{"compound": "NbVSe6", "space_group": "Pm", "method": "r2SCAN+rVV10", "net moment [μB/atom]": 0.00}
{"compound": "antiperovskite MgNi₃C", "method": "PBEsol", "density [g/cm³]": 6.57, "energy above competing phases [meV/atom]": 45, "states at Fermi level [per eV per atom]": 1.07}